Calculated properties

| crystal | space group | case | method | result | lab value |
|---|---|---|---|---|---|
| KC6O3NH4 | P2_1/c | - | HSE06+D3 | computed bandgap energy 2.59 eV | - |
| Co5Ga4Ge | P4/mmm | - | DFT (r2SCAN) | formation energy per atom -0.13 eV/atom | - |
| Ca2In | Pnma | (101)-oriented surface | DFT (r2SCAN) | surface formation energy 0.72 J m-2 | - |
| Tc2Si | Pnma | - | DFT (r2SCAN) | computed bandgap energy 0.00 eV | - |
| RbNiAs | C2/m | - | DFT (r2SCAN) | atomic volume 27.8 Å³/atom | - |
| HfTiSb | Pnma | - | DFT (r2SCAN) | highest magnetic moment on any atom 0.56 Bohr magnetons; magnetization 0.00 T; Fermi-level spin polarization magnitude 0.00 %; energy by which FM order is favored over the best competing order -6 meV per magnetic atom | - |
| 2H-barium nickelate | - | - | r2SCAN+U | net spin moment 0.00 Bohr magnetons per atom | - |
| hR24-WB3 | R-3m | - | DFT (r2SCAN) | net spin moment 0.00 Bohr magnetons per atom | - |
| SrSm2Al2O7 | I4/mmm | - | DFT (r2SCAN) | formation energy per atom -3.53 eV/atom | - |
| NiPdF6 | R-3 | - | r2SCAN+U | highest magnetic moment on any atom 1.73 Bohr magnetons; magnetization 0.25 T; energy by which FM order is favored over the best competing order 1 meV per magnetic atom | saturation moment per atom 0.177 μB (LiSbF6 type, 4.2 K, magnetization vs 1/H) |
| pentacalcium trialuminate | Cmc2_1 | - | DFT (r2SCAN) | net spin moment 0.00 Bohr magnetons per atom | - |
| Ba2O(SO4) | I4/mcm | - | DFT (r2SCAN) | atomic volume 18.8 Å³/atom | - |
| SnGeS4 | I-4 | - | hybrid DFT (HSE06) | computed minimum direct band gap 3.23 eV | - |
| C7H7N2SBr | C2/c | - | G0W0 from r2SCAN, before the exciton | computed G₀W₀ quasiparticle gap (excitonic effects neglected) 5.68 eV | - |
| cobalt metagermanate | C2/c | (110)-oriented surface | DFT (r2SCAN) | IP 5.59 eV | - |
| Heusler Co2FeSn | - | (331)-oriented surface | DFT (r2SCAN) | surface formation energy 1.90 J m-2 | - |
| Mg2Ga2Se5 | P-3m1 | - | r2SCAN+rVV10 | formation energy per atom -1.04 eV/atom | - |
| CaCuP | P6_3/mmc | - | DFT (r2SCAN) | atomic volume 18.3 Å³/atom | - |
| Ca2H3Br | P-3m1 | - | DFT (r2SCAN) | bulk modulus B0 45 GPa | - |
| chalcopyrite CuGaS2 | I-42d | - | AFQMC on cohesion (with the RPA's size correction) | AFQMC atomization energy per atom 3.92 eV/atom; ratio of the correlation contribution to the total cohesive energy 44 % | - |
| BaMg2O3 | Immm | - | AFQMC on the volume (with the RPA's size correction) | AFQMC bulk modulus 111.5 GPa; AFQMC equilibrium volume 13.26 Å³/atom; relative AFQMC correction to the equilibrium volume 0.3 % | - |
| Sc2Mn3Al | C2 | (001)-oriented surface | DFT (r2SCAN) | vacuum work function 3.54 eV | - |
| ScMn6Ge6 | P6/mmm | (10-11)-oriented surface | DFT (r2SCAN) | surface formation energy 1.47 J m-2 | - |
| Ti6Bi2P | P-62m | - | r2SCAN+DMFT at 600 K with a fixed double counting, paramagnetic | computed paramagnetic-phase band gap from dynamical mean-field theory 0.0 eV; DMFT mass enhancement 1.20; DMFT-calculated electronic heat capacity coefficient per f.u. 21.7 mJ/(mol K²); maximum DMFT instantaneous local moment √⟨m_z²⟩ 1.63 Bohr magnetons; maximum persistent local magnetic moment along one axis in the paramagnetic state (DMFT) 0.20 Bohr magnetons | - |